First-principles data

* tetragonal RhZr₂Mg in No. 99, +1.5% uniaxial strain along [110]: DFT (PBEsol) lowest optical phonon at the zone centre (negative if imaginary) 124.5 cm⁻¹